Simulation summary

* rhombohedral Ti2CN [R-3m], constrained to the Zr2CN lattice: PBE mean distance to the nearest neighbour 2.318 Å, mean distance from the Ti site to its 6 nearest neighbours 2.328 Å
* half-Heusler ScNiBi, -2.4% biaxial strain in (001), no Poisson relaxation: PBE mean distance to the nearest neighbour 2.663 Å, shortest distance from Bi to its first shell of neighbours 2.663 Å, longest distance from Bi to its first shell of neighbours 2.663 Å